At the PBEsol level, Al3P2As in Imm2, #44 (+0.5% isotropic strain within the (100) plane) shows a volume of 21.4 Å³ per atom.

At the vdW-DF level, NaK2IBr2 in Immm, #71 shows an isotropic aggregate V_P of 3.155 km/s, a S-wave velocity of the polycrystalline material of 1.751 km/s and a θ_D from the mean sound velocity of 174.3 K.

According to PET-OMAD-S (machine-learned potential), ordered W0.5Mo0.5Ru in Pmmm, #47 (at the lattice parameters of WMoPt2) has a frequency of the lowest Γ-point optical mode (negative values denote imaginary frequencies) of -31.76 cm⁻¹.

According to PET-OMat-S+D3(BJ) (machine-learned potential), AlKSi in P63/mmc, #194 has a formation enthalpy of -0.01 eV per atom.

At the PBEsol level, CoKSe2 in R3m, #160 (remark: without LO-TO splitting) shows a maximum zone-center phonon frequency (no LO-TO splitting) of 268 cm⁻¹.

At the MACE-MPA-0 (machine-learned potential) level, Cu2GeS2Se in Imm2, #44 (+1% biaxial strain in (001), no Poisson relaxation) shows a ΔE vs. the undeformed cell of 1.638 meV/atom and a mean in-plane normal stress in the tension-positive convention of 1.291 GPa.

According to r2SCAN, In4Al3As2Sb5 in R3m has a unit-cell edge length a of 4.425 Å, a c-axis lattice parameter of 76.12 Å, a mass per unit volume of 5.012 g/cm^3 and an average nearest-neighbour interatomic distance of 2.668 Å.

At the PBEsol level, BiAgCaSr in F-43m, #216 shows a formation enthalpy of -0.62 eV per atom.

At the BLYP level, InAuSc2 in P4/mmm, #123 (remark: doubtful) shows a mean Fermi speed of 3.088 10⁵ m/s.

At the PET-OMAD-S (machine-learned potential) level, BiIn2SbSe4 in P2/m, #10 (+0.8% isotropic strain within the (001) plane) shows a ΔE vs. the undeformed cell of 0.360 meV/atom and a mean in-plane normal stress in the tension-positive convention of 0.265 GPa.

According to r2SCAN, CuAgPd in P3m1, #156 has a unit-cell edge length a of 2.778 Å, a c-axis lattice parameter of 6.560 Å, a mass per unit volume of 10.52 g/cm^3 and an average nearest-neighbour interatomic distance of 2.630 Å.

According to evGW@r2SCAN, stannite silver zinc tin sulfide (+1.5% isotropic strain within the (001) plane) has a calculated VBM–CBM gap of 1.37 eV.